First-principles data

Formula  Space group  Case  observed  Functional  Remark  Result
Ba2STe  R3m, #160  -  -  PET-MAD-S 1.6 (machine-learned potential)  -  directionally averaged lattice thermal conductivity κ_L at room temperature 2.328 W m-1 K-1; in-plane (⊥ c) lattice thermal conductivity at room temperature 2.221 W m-1 K-1; c-axis κ_lat at room temperature 2.540 W m-1 K-1; κ_l,avg (300 K, no isotope scattering) 2.347 W m-1 K-1
Mn2F3I  Cm, #8  -  -  r2SCAN+D3(BJ)  not the ground state; doubtful  hole effective mass (harmonic mean over directions) 8.519 m0
MgHgTe2  P3m1, #156  -  -  DFT-r2SCAN  -  m_e* 0.07 m0
TlCdInI6  P312  -  -  DFT (LDA)  doubtful: it relaxed to a cell whose proportions differ from the given one's by over 8%  formation energy from the elements -1.0 eV atom⁻¹
gold  -  uniaxial [001] strain of -1.5%  unstrained Au (Fm-3m): resistivity 2.2 μΩ cm (bulk value)  DFT-PBEsol  doubtful: the k-mesh, or the interpolation on it, may be too coarse  ρ(300 K) 2 μΩ-cm
RhNiIn2  P4/mmm, #123  -  -  r2SCAN+rVV10  -  average DOS within approximately ±0.4 eV of the Fermi level 0.543 states/eV per atom
ZrTa2C  P6_3/mmc, #194  at the lattice parameters of ZrW2C  -  DFT (LDA)  -  calculated band gap 0.0 eV
Mg2SiO4  Cmc21  +2.4% biaxial strain in the (001) plane, other dimensions held  -  rigid-ion Morse (force field)  -  energy difference ΔE with respect to the unstrained lattice 12.12 meV atom⁻¹; mean in-plane normal stress in the tension-positive convention 7.882 GPa
ZrNbAl6  Cmmm  -  -  DFT-r2SCAN  -  ρ(300 K) 16 μΩ-cm
Hf2NbCN  R3m  -  -  DFT-PBEsol  -  K_0 224 GPa
gallium niobate  P2_12_12, #18  at the lattice parameters of AlNbO4  -  DFT-r2SCAN  -  calculated minimum vertical band gap 2.812 eV
Y6AlGaSe4  C2/m, #12  biaxial ε_∥ = +1%, (001) plane  -  PET-OMAD-S (machine-learned potential)  -  volume per atom 24 A^3/atom
LaZnPO  R-3m, #166  uniaxial [11-20] strain of -4.5%  -  HSE03  -  wavenumber of the lowest-lying optical phonon at the Brillouin zone centre (negative if imaginary) 77.62 cm^-1
Hf2Zr3Cu  P4/mmm, #123  -  -  PET-OMat-S (machine-learned potential)  -  second-order elastic constant C44 56.31 GPa; Poisson's ratio (Voigt–Reuss–Hill average) 0.309; longitudinal sound velocity v_l (polycrystalline) 4.032 km/s; S-wave velocity of the polycrystalline material 2.120 km/s; Debye characteristic temperature from elastic data 255.8 K
RuNiMgGa  F-43m, #216  -  -  rVV10  -  K_0 141 GPa
In2AlN3  P-3m1, #164  -  -  DFT-PBEsol  without LO-TO splitting  highest phonon wavenumber at q = 0 (without LO–TO splitting) 604 cm^-1
InGa5As6  P31m, #157  uniaxial [11-20] strain of +1.5%  -  DFT-PBEsol  without LO-TO splitting  highest phonon wavenumber at q = 0 (without LO–TO splitting) 264 cm^-1
SrCaSb2O4Cl2  Amm2, #38  -  -  DFT (LDA)  -  formation energy from the elements -2.4 eV atom⁻¹
CdHgC4N4SeS3  P1  -  -  DFT-PBEsol  -  K_0 4 GPa
BaZrWO6  P312, #149  -  -  DFT-HSE06  -  m_e* 2.08 m0
lithium aluminum telluride  P3m1, #156  -  -  r2SCAN+rVV10  -  calculated minimum vertical band gap 1.561 eV
Ba2Sb  I4/mmm, #139  uniaxial [110] strain of -1%  -  DFT-r2SCAN  -  calculated band gap 0.0 eV
Au3InBi2  I4/mmm  -  -  OFR2  doubtful  average DOS within approximately ±0.2 eV of the Fermi level 0.469 states/eV per atom
Mg2Zn2SeTe3  P-4m2, #115  -  -  PBE0  -  calculated minimum vertical band gap 3.168 eV
Lu2CuAl3  Cm  -  -  HSE12s  -  average DOS within approximately ±0.2 eV of the Fermi level 0.508 states/eV per atom
Ga3PSb2  P3m1  -  -  DFT (LDA)  -  formation energy from the elements -0.1 eV atom⁻¹
MgCd3Hg2Se2Te4  P1, #1  -  -  r2SCAN+D3(BJ)  -  m_e* 0.08 m0
Ti4BN3  Pm-3m, #221  -  -  PET-MAD-S 1.6 (machine-learned potential)  -  volume per atom 10 A^3/atom
RbNaMgSe2  I-4m2, #119  -  -  DFT-r2SCAN  -  calculated density 3.329 g/cm^3; average nearest-neighbor distance ⟨d_NN⟩ 2.919 Å; lattice constant a 4.490 Å; unit cell dimension c 14.38 Å; average distance from the Mg site to its 4 nearest neighbors 2.697 Å
LaYCo2  Amm2  -  -  optB86b-vdW  -  magnetic moment per atom 0.3 μB per atom
Si7C  P-4m2  -2.4% biaxial strain in the (110) plane, other dimensions held  -  PET-OMAD-S (machine-learned potential)  -  energy difference ΔE with respect to the unstrained lattice 15.37 meV atom⁻¹; mean in-plane normal stress in the tension-positive convention -6.313 GPa
Ca2AgCd  Fm-3m, #225  -  -  SevenNet-0 (machine-learned potential)  -  longitudinal sound velocity v_l (polycrystalline) 3.366 km/s; S-wave velocity of the polycrystalline material 1.726 km/s; Debye characteristic temperature from elastic data 191.3 K